{"formula": "CoW", "sg": "P4/mmm, No. 123", "xc": "LDA", "atomic volume [Å^3/atom]": 12.4}
{"formula": "SnGe3", "sg": "P-4m2", "xc": "WC", "density of states within about 0.2 eV of the Fermi energy [states/eV per atom]": 0.058}
{"formula": "AlGa3P2N2", "sg": "Pm, No. 6", "xc": "MACE-MPA-0 (machine-learned potential)", "heat of formation [eV/atom]": -0.44}
{"formula": "ordered WSi0.5Ge0.5", "sg": "Pmmm, No. 47", "xc": "r²SCAN", "lowest Γ-point phonon frequency excluding acoustic modes (imaginary reported as negative) [cm^-1]": -123.8}
{"formula": "AlIrRuHf", "sg": "F-43m, No. 216", "xc": "M11", "computed lowest direct bandgap [eV]": 4.343}
{"formula": "AlGaNiRu", "sg": "Pmmm, No. 47", "xc": "GGA-PBEsol", "Poisson's ratio (Voigt–Reuss–Hill average)": 0.289, "aggregate compressional wave velocity VP [km/s]": 6.277, "aggregate shear-wave velocity VS [km/s]": 3.420, "elastic-constant Debye temperature TD [K]": 488.7}
{"formula": "Zr2HfSc", "sg": "P4/mmm, No. 123", "xc": "HSE06", "computed energy band gap [eV]": 0.00}
{"formula": "NiRu2W", "sg": "P4/mmm, No. 123", "case": "uniaxial strain ∥ [001]: +1%", "xc": "r2SCAN-L", "atomic volume [Å^3/atom]": 13.6}
{"formula": "ZnPt3", "sg": "I4/mmm, No. 139", "case": "at the lattice parameters of Ir3Zn", "xc": "HSE06", "computed energy band gap [eV]": 0.00}
{"formula": "Na2MgSiS4", "sg": "I-42m", "xc": "GGA-PBEsol", "lowest Γ-point phonon frequency excluding acoustic modes (imaginary reported as negative) [cm^-1]": 85.99}
{"formula": "Cu2CdGeS2Se2", "sg": "Fmm2", "case": "-2.4% biaxial strain in the (001) plane", "xc": "GGA-PBEsol", "energy relative to the unstrained structure [meV/atom]": 6.301, "mean biaxial stress (tension positive) [GPa]": -2.043}
{"formula": "RuIr", "sg": "I41/amd, No. 141", "xc": "GGA-PBEsol", "phonon-limited basal-plane resistivity at room temperature [μΩ cm]": 6.223, "phonon-limited electrical resistivity ρc at room temperature [μΩ cm]": 6.843, "electron-phonon coupling constant λ": 0.501, "300 K electron mean free path [nm]": 6.844}
{"formula": "Zr2Si3", "sg": "Fdd2, No. 43", "xc": "TM", "density of states within about 0.2 eV of the Fermi energy [states/eV per atom]": 0.519}
{"formula": "ZnNi4La2Ge3", "sg": "P-4m2, No. 115", "xc": "r²SCAN", "remark": "without LO-TO splitting", "highest Γ-point phonon frequency [cm^-1]": 227}
{"formula": "Ga2S2Se", "sg": "Imm2", "xc": "HSE06", "computed lowest direct bandgap [eV]": 1.848}
{"formula": "SrRaSeTe", "sg": "R3m, No. 160", "xc": "HISS", "computed lowest direct bandgap [eV]": 3.306}